First-principles data

ωB97X-D3(BJ) gives the homogeneous gas reaction in which ZrF<sub>4</sub> and AlI<sub>3</sub> swap ligands to yield ZrF<sub>3</sub>I and AlFI<sub>2</sub> a S(products) − S(reactants) at 298 K and 1 bar of 23.3 J/(mol K) and a vibrational zero-point term in Δ<sub>r</sub>H of 0.8 kJ/mol.
r2SCAN predicts that a free-standing 0.62 nm diameter [100] nanowire of W [Im-3m] (6 atoms per repeat, 300 K, current along the wire) (remark: not checked against measurements; very sensitive to the Fermi level) has a Sharvin conductance of 5.54 G₀, a Sharvin conductance per unit area of 1.42 ×10¹⁵ S/m², a ballistic conductance per area normalized to the bulk value of 1.62 and a σ/σ<sub>bulk</sub> in the constant relaxation time approximation with τ = τ<sub>bulk</sub> of 0.876.
B2GP-PLYP-D3(BJ)//ωB97X-D3(BJ) gives gaseous Nb(O)Me⁻ (quartet, anion of: methyloxoniobium) (remark: the doublet is spin-contaminated, so the true gap may differ much; a ground state's spin is unsure) a change in electronic energy from quartet to doublet of -0.01 eV.
r2SCAN+rVV10 gives MoO2Cl2 adsorbed on a full inhibitor layer of hexanethiol (bound by HexSH → C6H13S* + ½ H2; 5.6 per nm²) on bare TiN(100) (1.78 nm² cell) (remark: its electronic state is in doubt) a d<sub>min</sub>(Mo_molecule–H_inhibitor) of 2.96 angstrom, a precursor Mo height relative to the top of the undisturbed layer (highest heavy atom) of 3.1 angstrom and a net molecular charge in the adsorbed state (Bader partitioning) of -0.19 e.
HSE06-D3(BJ)//r2SCAN+rVV10 predicts that the reaction [C4H10O3P]* + Ru(tmm)(CO)3 → [C4H10O3P]Ru(tmm)(CO)2* + CO (Ru(tmm)(CO)3 = tricarbonyl(trimethylenemethane)ruthenium) at a full inhibitor layer of butylphosphonic acid (bound by BuPO3H2 + OH* → PC4H10O3* + H2O; 3.3 per nm²), less one molecule per cell, on a-HfO<sub>2</sub> slab with 6.7 surface OH per nm² (1.19 nm² cell) (remark: not checked against measurements; one patch of a glass that a learned potential made) has a ΔE, separated reactants → adsorbed products of 0.59 eV.
a collision-limit estimate on r2SCAN-D4//PBE0-D3(BJ) predicts that the gas-phase reaction ZnMe(NMe2) → ZnMe + NMe2 (remark: not checked against measurements) has an upper bound on log10(k∞/s⁻¹) at 200 °C of -11.2, an upper bound on log10(k∞/s⁻¹) at 300 °C of -6.0 and an upper bound on log10(k∞/s⁻¹) at 400 °C of -2.4.
r2SCAN+rVV10//rev-vdW-DF2 gives the surface reaction CH<sub>3</sub>C(O)CHC(CH<sub>2</sub>)O* + O* ⟶ CH<sub>2</sub>C(O)CHC(CH<sub>2</sub>)O* + OH* on the Ru(0001) slab (remark: not checked against measurements) a reaction energy at infinite separation of the adsorbed species of 0.16 eV.
r2SCAN+rVV10 predicts that one platinum atom on an unsupported, defect-free monolayer of 1T-HfS<sub>2</sub> (at the transition state for passing through) has a normal distance to the central plane of the 2D layer of 0.00 angstrom, a Bader charge on the Pt atom of -0.47 e, a Hirshfeld magnetic moment of Pt of 0.00 μB, a net spin magnetization of 0 μB, a minimum Pt–S separation of 2.34 angstrom and a minimum Pt–Hf separation of 2.49 angstrom.
B3LYP-D4/C-PCM gives Ge–Si scission in SiGe by F⁻(aq) with NH<sub>4</sub>⁺(aq) (cluster model: GeH<sub>2</sub>(SiH<sub>3</sub>)-SiH<sub>3</sub>) (3 further explicit waters, etchant at 1 mol/L, its parts already together, direct path with no adduct) (remark: this method missed its lab check; ωB97M-V's barriers for Ge and SiGe are far above those from measured etch rates) a Gibbs free energy increase at 25 °C between the two points that define the ωB97M-V barrier of 177.1 kJ/mol.
LC-ωPBE-D3(BJ)/SMD//B3LYP-D4 gives the rupture of the Si–N linkage of Si(NH<sub>2</sub>)<sub>2</sub>F–NHSiH<sub>3</sub> (a molecular model of silicon nitride) on reaction with the F⁻ ion in water (6 further explicit waters, etchant at 1 mol/L, associative path) (remark: this method missed its lab check; probably overstates the barrier, as another protonated group would leave first; ωB97M-V's Si-N barriers are far below those from measured etch rates) an effective activation Gibbs energy at 25 °C (maximum rise above the lowest preceding minimum, reactants included) of 60.3 kJ/mol and a log10(k<sub>Eyring</sub>/s⁻¹) per bond at 25 °C with 1 mol/L etchant of 2.2.
r2SCAN gives a complex of an oxygen interstitial and an oxygen interstitial in 4H-SiC (4H polytype, charge -2, Cs symmetry, atom: the defect's O nearest to C, with 1 C and 2 Si as neighbours) a largest principal self-force constant with all other atoms frozen of 56.4 eV/Å², an on-site force constant along the intermediate principal axis (all other atoms fixed) of 25.0 eV/Å² and an on-site force constant along the softest direction (all other atoms fixed) of 3.07 eV/Å².
r2SCAN+rVV10//rev-vdW-DF2 gives solid C6H16Cl2GeN2 (SMILES CN(C)CC[N+](C)(C)[Ge-]([Cl])[Cl]) (molecular crystal, space group P21/c, 4 formula units per primitive cell) (remark: the same calculation in rev-vdW-DF2 missed its lab check on differences between like compounds) an electronic sublimation energy (no vibrational corrections) of 124.8 kJ/mol and a molar enthalpy of sublimation at T = 298 K, taken as the electronic sublimation energy minus 2RT of 119.9 kJ/mol.